Simulation summary

1. Mg2Au2Ag3 intermetallic (space group C2/m): r2SCAN atomic volume 17.4 Å^3/atom
2. Fe12PdPt3 intermetallic (space group Im-3m): MACE-MPA-0 (machine-learned potential) atomic volume 13.1 Å^3/atom
3. ordered MgTe0.5S0.5 (space group Cmmm): PBEsol atomic volume 28.7 Å^3/atom
4. ScCoFeGe2 (scandium cobalt iron germanide) (space group I-4m2): SevenNet-l3i5 (machine-learned potential) atomic volume 14.9 Å^3/atom